Computed values

hybrid DFT (HSE06) gives ZnCd3Hg2S4Se2 (P1) an excess enthalpy over a mechanical mixture of P1 Cd3Hg3S4Se2 and P1 Zn3Cd3S4Se2 of -4.468 meV per atom.